r²SCAN ΔSCF on r²SCAN+rVV10 geometries gives a surface O atom (bonded to Si, and to Ga of the adsorbate; 0.3 Å below the adsorbate-free surface's top heavy atom) beside the adsorbed product of the step O-GaMe2* + H2O → O-GaMe(OH)* + CH4 (earlier: GaMe3 binds at O-H and loses Me as CH4) on low-cristobalite SiO2 (101) facet terminated by single silanols at 4.9/nm² (adsorbed at a surface density of 0.61 × 10¹⁴ per cm²) (remark: its lab check passed, but had no case like this; the product may have lower forms) a core-level O 1s binding energy (from the vacuum level of the adsorbate-free surface, calibrated to one measured line) of 536.70 eV, a core-level O 1s binding-energy shift (relative to the substrate's own line) of -1.27 eV, an initial-state part of the O 1s shift (relative to the substrate's own line) of -0.94 eV and a final-state (screening) part of the O 1s shift (relative to the substrate's own line) of -0.33 eV.